DFT-PBEsol gives MgPdO<sub>2</sub> [R-3m] (remark: without LO-TO splitting) a highest zone-center phonon frequency of 468 cm-1.

SevenNet-0 (machine-learned potential) gives RuNiGeSi [Pm] (remark: without LO-TO splitting) a highest zone-center phonon frequency of 342 cm-1.